First-principles data

Compound & Case & Functional & Remark & Quadrupole coupling C_Q of ⁶⁷Zn [MHz] \\
\hline
InGaZnO₄ (amorphous, quench rate = 270 K/ps) & Zn atom (bonded to 4 O; 2.72 Å from the defect) at interstitial H (charge -1; as a hydroxyl; nearest metals Zn at 2.6 Å, Zn at 2.7 Å, Zn at 2.8 Å, In at 2.9 Å and In at 3.3 Å) & LAK on r2SCAN geometries & such values missed their lab check; a learned potential made the glass; metals trap two of the electrons, and in HSE06 such forms are almost never as stable as charge +1; includes a lasting rearrangement of the glass & -20.2 \\